Calculated properties

* rhombohedral PbFe2ZrO6 in R3: GGA-PBE (remark: doubtful) hole mass (harmonic mean over directions) 1.818 m_e
* rhombohedral ordered ZnSn0.5Ge0.5O3 in R3, +1.6% biaxial strain in the (10-10) plane, other dimensions held: GGA-PBEsol (remark: doubtful) hole mass (harmonic mean over directions) 2.543 m_e
* orthorhombic FeS2, +3% biaxial strain in the (001) plane: GGA-PBE hole mass (harmonic mean over directions) 0.903 m_e, energy relative to the unstrained cell 23.06 meV/atom, mean in-plane stress, positive in tension 8.744 GPa
* orthorhombic SiO2 in Fddd, +1% biaxial strain in the (001) plane, other dimensions held: r²SCAN hole mass (harmonic mean over directions) 2.402 m_e
* rhombohedral InScGaAlO6 in R3, +1.5% uniaxial strain along [0001]: GGA-PBEsol (remark: doubtful) hole mass (harmonic mean over directions) 2.801 m_e
* tetragonal KLaTi2O6 in P4/mmm, +3.6% shear strain between [100] and [001]: WC (remark: doubtful) hole mass (harmonic mean over directions) 1.361 m_e
* triclinic ScInSiGeO7 in P1, +2.4% biaxial strain in the (001) plane: revPBE (remark: doubtful) hole mass (harmonic mean over directions) 2.304 m_e
* monoclinic Sc2ZnSiO6 in P21/c, +0.75% shear strain between [100] and [010]: DFT-LDA (remark: doubtful) hole mass (harmonic mean over directions) 2.347 m_e
* MgZn7S6Se2 in P3m1, +3% biaxial strain in the (0001) plane: GGA-PBEsol hole mass (harmonic mean over directions) 0.406 m_e, energy relative to the unstrained cell 14.96 meV/atom, mean in-plane stress, positive in tension 3.888 GPa
* hexagonal BN: rev-vdW-DF2 (remark: doubtful) hole mass (harmonic mean over directions) 0.935 m_e
* rhombohedral SrAl2TiO6 in R32: GGA-PBEsol hole mass (harmonic mean over directions) 1.352 m_e
* AsNbO4 in Pna21: GGA-PBEsol (remark: doubtful) hole mass (harmonic mean over directions) 2.567 m_e
* tetragonal ordered Sn0.1Si0.4Ge0.5 in I-4, +2% uniaxial strain along [100]: r²SCAN hole mass (harmonic mean over directions) 0.135 m_e, energy relative to the unstrained cell 3.205 meV/atom, uniaxial stress, positive in tension 2.378 GPa
* orthorhombic Pb2SnTiO6 in Pmm2: GGA-PBEsol hole mass (harmonic mean over directions) 0.562 m_e
* Cd2TiSnO6 in R3: GGA-PBEsol hole mass (harmonic mean over directions) 1.249 m_e
* tetragonal ordered Zr0.5Ti0.5O2 in I-4m2: DFT-LDA hole mass (harmonic mean over directions) 2.546 m_e